Simulation summary

We ran r²SCAN on Heusler Rh2MnAl and found that its Raman shift of the strongest line is 194 cm^-1.
We ran r²SCAN on tetragonal SmMnSbO (P4/nmm) (at 600 kelvin) and found that its a-axis lattice thermal conductivity is 3.5 W m-1 K-1, its lattice thermal conductivity κ_l in the b direction is 3.5 W m-1 K-1 and its lattice thermal conductivity κ_l in the c direction is 1.4 W m-1 K-1.